| Formula | Case | Functional | Remark | Result |
|---|---|---|---|---|
| fully strained Al0.25Ga0.75N epilayer on GaN(0001) | N atom (bonded to 1 Al at 1.90 Å and 3 Ga at 1.95 to 2.00 Å; 3.1 Å from the defect's centre; 1.6 Å into the Al0.25Ga0.75N from the interface at the N face (000-1) of GaN) at an N vacancy (charge 0; spin moment 1 μB; 1.6 Å into the Al0.25Ga0.75N from the interface at the N face (000-1) of GaN) in a stack | PBEsol ΔSCF on HSE06 geometries | atoms' shifts narrowly missed their lab check; one small model of the interface; the alloy is an ordered stand-in; includes this model's interface dipole | initial-state term of the N 1s XPS chemical shift, measured from the mean peak position within the GaN layer of the defect-free model -0.12 eV; N 1s CLS, final-state term (zero at the mean line inside defect-free GaN) -0.02 eV |
| bare, unpassivated (100) TiN | N atom (in C2H6N; bonded to 2 C, and to Ti of the surface) of the adsorbed product of the step HfCp(NMe2)3 → Hf(C5H5)(NMe2)2* + NMe2*, surface concentration Γ = 0.86 nm⁻² | r2SCAN ΔSCF on r2SCAN+rVV10 geometries | not checked against measurements; the program warned about the relaxation's electronic state; the product may have lower forms | initial-state part of the N 1s shift (relative to N bonded to 2 C and Hf in gaseous HfCp(NMe2)3, a mean over 3 such atoms, after adding the adsorbate-free surface's work function) -0.20 eV |
| Si3N4(0001) (β phase, NH2: 6.0 nm⁻², NH: 6.0 nm⁻²) | surface N atom (bonded to 2 H and Si, and to Fe of the adsorbate; donating an H bond to N; level with the adsorbate-free surface's top heavy atom) beside the adsorbed product of the step Fe(CO)5 → Fe(CO)4* + CO, surface concentration Γ = 0.67 nm⁻² | r2SCAN ΔSCF on r2SCAN+rVV10 geometries | its lab check passed, but had no case like this; the product may have lower forms | initial-state term of ΔE_B(N 1s) relative to the substrate line 1.81 eV |